First-principles data

Calculations on a (10-12)-oriented surface of hexagonal Re4MoC3 in P-6m2, no. 187 with r²SCAN yield a surface energy per unit area of 3.8 J/m2. With r²SCAN, we obtain for the (110) surface of SmRu2B2 in Fddd a surface energy per unit area of 2.0 J/m2.